Computed values

V2SiSe4 (space group Pnma) was studied in r2SCAN, where its volume equals 21.7 Å³/atom.